First-principles data

CuAu(101) on TiO2(001) (anatase structure); r2SCAN+rVV10; equilibrium interface separation deq: 1.59 angstrom
Zn(0001)/baddeleyite-type ZrO2(001); r2SCAN+rVV10; equilibrium interface separation deq: 2.17 angstrom
RuAl(110)/BeO(11−20); r2SCAN+rVV10; equilibrium interface separation deq: 2.07 angstrom
Cu(111)/AlF3(11−20); r2SCAN+rVV10; equilibrium interface separation deq: 2.40 angstrom
Cu(111) on BaWO4(101) (scheelite structure); r2SCAN+rVV10; equilibrium interface separation deq: 2.46 angstrom
NiAl(110)/tetragonal zirconia-type ZrO2(001); r2SCAN+rVV10; equilibrium interface separation deq: 2.00 angstrom
Sn(100)/corundum-type Ga2O3(01−12); r2SCAN+rVV10; equilibrium interface separation deq: 2.24 angstrom
CuAu(101) on LaScO3(100) (orthorhombic perovskite structure); r2SCAN+rVV10; equilibrium interface separation deq: 2.05 angstrom
Na(110)/β-gallia-type Ga2O3(010); r2SCAN+rVV10; equilibrium interface separation deq: 0.14 angstrom
Ag(111) on HfGeO4(112) (scheelite structure); r2SCAN+rVV10; equilibrium interface separation deq: 1.83 angstrom
RuAl(110)/KBr(110); r2SCAN+rVV10; equilibrium interface separation deq: 2.74 angstrom
Cr(110)/BaO(110); r2SCAN+rVV10; equilibrium interface separation deq: 1.30 angstrom
V(110)/RuO2(110); r2SCAN+rVV10; equilibrium interface separation deq: 0.95 angstrom
Nb(110)/HfC(110); r2SCAN+rVV10; equilibrium interface separation deq: 1.34 angstrom
Pd(111)/PtSi(011); r2SCAN+rVV10; equilibrium interface separation deq: 1.68 angstrom
Ag(001)/Ca-ended CaTiO3(010); r2SCAN+rVV10; equilibrium interface separation deq: 2.51 angstrom
CuAu(101)/4H-type SiC(10−10); r2SCAN+rVV10; equilibrium interface separation deq: 1.72 angstrom
Ni(111) on SiO2(100) (rutile structure); r2SCAN+rVV10; equilibrium interface separation deq: 1.92 angstrom
Pt(111)/MoO2(−101); r2SCAN+rVV10; equilibrium interface separation deq: 1.81 angstrom
CuAu(101) on HfO2(111) (baddeleyite structure); r2SCAN+rVV10; equilibrium interface separation deq: 1.89 angstrom
RuAl(110)/Sr-ended SrHfO3(101); r2SCAN+rVV10; equilibrium interface separation deq: 2.24 angstrom
TiN(001) on KTaO3(110) (cubic perovskite structure); r2SCAN+rVV10; equilibrium interface separation deq: 2.11 angstrom
Ir(111)/Si2N2O(010); r2SCAN+rVV10; equilibrium interface separation deq: 1.78 angstrom
Cu(001) on Hf-ended SrHfO3(010) (orthorhombic perovskite structure); r2SCAN+rVV10; equilibrium interface separation deq: 1.95 angstrom
Nb(110)/MgO(001); r2SCAN+rVV10; equilibrium interface separation deq: 2.58 angstrom
Fe(110)/Hf-ended SrHfO3(010); r2SCAN+rVV10; equilibrium interface separation deq: 2.02 angstrom
Pt(001)/Sb2O3(100); r2SCAN+rVV10; equilibrium interface separation deq: 2.00 angstrom
Al(111) on MoN(10−11) (δ-MoN structure); r2SCAN+rVV10; equilibrium interface separation deq: 1.79 angstrom
Ba(110)/LaAlO3(10−10); r2SCAN+rVV10; equilibrium interface separation deq: 1.53 angstrom
Ru(0001)/LiTaO3(11−20); r2SCAN+rVV10; equilibrium interface separation deq: 1.66 angstrom
Pd(001)/AlPO4(10−12); r2SCAN+rVV10; equilibrium interface separation deq: 1.78 angstrom
Re(0001)/brookite-type TiO2(110); r2SCAN+rVV10; equilibrium interface separation deq: 1.84 angstrom